crystal; method; remark; result
the gas-phase protolysis TaH2Cp2I + HI → TaHCp2I2 + H2; r2SCAN-D4//ωB97X-D3(BJ); the same calculation in ωB97M-V missed its lab check on activation energies; ΔH‡(298 K) relative to separated reactants on the singlet surface 22.9 kJ mol⁻¹
gas-phase formation of AlF3 and C2H6 from Al(C2H5)F2 and HF by protonolysis; CCSD(T)//ωB97X-D3(BJ); the same calculation in ωB97M-V missed its lab check on activation energies; ΔH‡(298 K) relative to separated reactants on the singlet surface -19.5 kJ mol⁻¹
gas-phase formation of WO(CH3S)Cl3 and HCl from WOCl4 and CH3SH by protonolysis; PBE0-D3(BJ)//ωB97X-D3(BJ); "the same calculation in ωB97M-V missed its lab check on activation energies; the saddle lies below the separated products"; ΔH‡(298 K) relative to separated reactants on the singlet surface 2.0 kJ mol⁻¹
gas-phase abstraction Pt(MeCp)(CH3)3 + CF3 → Pt(cyclo[C(CH2)CHCHCHCH])(CH3)3 + CHF3; PBE0-D3(BJ)//ωB97X-D3(BJ); the same calculation in ωB97M-V missed its lab check on activation energies; 298 K activation enthalpy for the doublet channel measured from the separated-reactant asymptote 15.6 kJ mol⁻¹